When rhombohedral Li2NbAsO6 (R3) is calculated with PET-OMat-S+D3(BJ) (machine-learned potential), the volume is 10.3 Å³/atom. When monoclinic ordered In0.75Ga0.25P (Cm) (under biaxial strain of +1% in the (100) plane) is calculated with PET-MAD-S 1.6 (machine-learned potential), the volume is 24.7 Å³/atom.